Computed values

Formula; Space group; Functional; Remark; Result
TiCoSi; P-62m; r²SCAN; -; "plasma frequency 1.92 eV; rms Fermi velocity 2.46 ×10⁵ m/s; resistivity times mean free path 35.2 ×10⁻¹⁶ Ω m²; lowest plasma frequency 0.68 eV; highest plasma frequency 3.17 eV; resistivity times mean free path along best axis 13.2 ×10⁻¹⁶ Ω m²"
Sc2Ti2Sb2N; I4/mmm; r²SCAN; -; formation energy -1.18 eV/atom
Sr5CaAu6; Immm; r²SCAN; -; resistivity times mean free path along worst axis 12.7 ×10⁻¹⁶ Ω m²
CaCo2N2; I4/mcm; r²SCAN; -; formation energy -0.30 eV/atom
Sr2YCu2MnO7; Ima2; r²SCAN+U; -; formation energy -2.36 eV/atom
Sc3ZrAs4; Cmmm; r²SCAN; metallic, and in good metals electrons carry most of the heat; "bulk over shear modulus 1.49; longitudinal sound speed 5.96 km/s; transverse sound speed 3.54 km/s; mean sound speed 3.92 km/s; Debye temperature 428 K; minimum lattice thermal conductivity 0.97 W/(m K)"
Ba2Mg3AlGe4; P-4m2; r²SCAN; -; bulk modulus 50 GPa
Y8Ge3Se3S; R-3m; r²SCAN+rVV10; -; "interband ε2 (3 eV) 7.5; interband ε2 (5 eV) 7.1"
RbLiPuCl6; P-31c; r²SCAN+U; -; volume 32.0 Å³/atom
NaCr(CO3)2; R-3; r²SCAN+U; -; "mean Bader charge (Na) 0.90 e; mean Bader charge (Cr) 1.97 e; mean Bader charge (C) 2.39 e; mean Bader charge (O) -1.28 e"
Rb2Ca3Br8; C2/m; r²SCAN+rVV10; -; bulk modulus 16 GPa
Ba2LaTaO6; R-3; r²SCAN; -; density 7.08 g/cm³
AgZnGa2; Pmna; r²SCAN; -; formation energy 0.08 eV/atom
Ag3SbO4; P4122; HSE; -; "calculated least direct gap 1.45 eV; calculated band gap with spin-orbit coupling 1.04 eV; calculated least direct gap with spin-orbit coupling 1.43 eV"
Nb2Zn; P42/mnm; r²SCAN; -; "mean Bader charge (Nb) 0.33 e; mean Bader charge (Zn) -0.67 e"
SrYZn4; P6/mmm; r²SCAN; -; formation energy -0.38 eV/atom